First-principles data

Crystal & Case & Method & Remark & Result \\
\hline
Si(111):OH (1 ML OH on the top Si atoms) after substitution of 5.2 OH nm⁻² by F & reaction OH(surface) + HF(g) → F(surface) + H2O(g), 1.15 nm² cell & r2SCAN+rVV10 & this method missed its lab check on metals & mean reaction energy (from zero up to this coverage) -0.32 eV; mean reaction energy (from 2.6 per nm² up to this coverage) -0.31 eV \\
rearranged form of bare β-Si3N4(0001), after adsorbing 5.3 H per nm² & reaction H(g) → H(surface), 1.50 nm² cell & rev-vdW-DF2//r2SCAN+rVV10 & not checked against measurements; a rebuilt layer, which a real surface needn't reach; its edge-sharing tetrahedra may be unusually reactive & mean reaction energy (from zero up to this coverage) -3.63 eV \\